DFT results

When an Al atom (bonded to 3 C, and to O of the surface) of intact adsorbed AlEt3 on bare amorphous InGaZnO4 (coverage 0.86 per nm²) is calculated with PBEsol ΔSCF on r²SCAN+rVV10 geometries (remark: its lab check passed, but had no case like this; one small patch, and a learned potential made the glass; its calibration, in a metal, may not carry over; at best metastable, as a reacted form is lower), the Al 2p3/2 core ionization energy (relative to the vacuum level of the surface with no adsorbate, calibrated using one experimental peak) is 78.54 eV.

When the decomposition of surface-bound CH2OH to surface-bound CHOH and hydrogen adatom on Cu(111) is calculated with optB88-vdW//rev-vdW-DF2 (remark: not checked against measurements), the reaction energy relative to isolated adsorbed species, without coadsorbate interactions is 0.47 eV.

We ran r²SCAN ΔSCF on r²SCAN+rVV10 geometries on a surface Hf atom (bonded to 3 O and 4 F, and to O of the adsorbate; 2.1 Å below the adsorbate-free surface's top heavy atom) beside intact adsorbed iPrOH on fluorinated monoclinic HfO2(-111), with 18.3 F per nm² (coverage 0.76 per nm²) (remark: its lab check passed, but had no case like this; the surface is metastable, as it has a lower form; its calibration, in a metal, may not carry over; a bond of the surface opens; less sure for a transition metal in a compound) and found that its Hf 4f7/2 core ionization energy (relative to the vacuum level of the surface with no adsorbate, calibrated using one experimental peak) is 24.78 eV.

When the reaction Si2H6(g) → SiH3* + SiH3* (dissociative adsorption) at the two atoms of one dimer (bare Ge and bare Ge) on Ge(001)-(2×1):H surface, apart from the reacting sites (A = 2.56 nm² per surface cell) is calculated with RPBE//r²SCAN+rVV10 (remark: not checked against measurements), the adsorption energy prior to reaction, negative for binding is 0.19 eV and the ΔE_rxn from the separated reactants to the product is -1.19 eV.